First-principles data

compound; system; theory; remark; ground-state partial charge on Hf from Bader analysis [e]
fluorinated monoclinic HfO2(-111), with 18.3 F per nm²; "surface Hf atom (bonded to 4 F and 4 O; 2.2 Å below the adsorbate-free surface's top heavy atom) beside intact adsorbed SiH3(NiPr2), coverage 0.76 per nm²"; r2SCAN on r2SCAN+rVV10 geometries; "the surface is metastable, as it has a lower form; a bond of the surface opens"; 2.73